First-principles data

Task: estimate the HSE result for GaCa6N5 (#193).
Answer: calculated Eg 1.6 eV

Task: estimate the HSE result for Sc2Se2S (Immm).
Answer: calculated Eg 1.2 eV

Q: What does r²SCAN give for Ca2RuSi2 (C2/m)?
A: The calculated Eg is 0.0 eV.

Task: estimate the GW (G0W0@r²SCAN) result for Bi2Mg4O9 (P-3c1).
Answer: calculated Eg 3.3 eV

Q: What does r²SCAN give for MoCr2Si (Ama2)?
A: The calculated Eg is 0.0 eV.

Q: What does HSE give for C10H20CuN2O6 (P21/c)?
A: The calculated Eg is 4.3 eV.

Q: What does HSE give for BaNa2As4 (#15)?
A: The calculated Eg is 0.6 eV.

Task: estimate the r²SCAN result for Y4SiAs2Se (#119).
Answer: calculated Eg 0.0 eV

Q: What does HSE give for K2Cr2O7 (P-1)?
A: The calculated Eg is 4.3 eV.

Q: What does r²SCAN give for ZnP (P-1)?
A: The calculated Eg is 0.0 eV.

Q: What does r²SCAN+rVV10 give for C18H14N8 (#14)?
A: The calculated Eg is 0.3 eV.

Q: What does HSE give for Tl3PaSn2S6 (C2/m)?
A: The calculated Eg is 1.8 eV.

Task: estimate the r²SCAN+U result for UCs2Br2Cl4 (#139).
Answer: calculated Eg 1.8 eV

Q: What does r²SCAN give for MnLaGe2 (#63)?
A: The calculated Eg is 0.0 eV.

Task: estimate the HSE result for RbBa2PaO5 (Immm).
Answer: calculated Eg 4.5 eV

Task: estimate the r²SCAN result for AuPt9Cr2 (#123).
Answer: calculated Eg 0.0 eV

Q: What does r²SCAN+rVV10 give for RbIBr3 (Pmmn)?
A: The calculated Eg is 0.0 eV.

Task: estimate the HSE result for AgSeO4 (#62).
Answer: calculated Eg 2.0 eV

Q: What does HSE give for Mo3NiS4 (#2)?
A: The calculated Eg is 0.0 eV.

Q: What does r²SCAN give for Pt8Al2Si (C2/m)?
A: The calculated Eg is 0.0 eV.

Task: estimate the HSE result for Ba2MnO3F (P4/nmm).
Answer: calculated Eg 0.6 eV

Q: What does HSE give for Gd2NF3 (C2/m)?
A: The calculated Eg is 4.2 eV.

Q: What does HSE give for CuPO4 (#15)?
A: The calculated Eg is 2.2 eV.

Q: What does HSE give for BaVO5SeF (#61)?
A: The calculated Eg is 4.6 eV.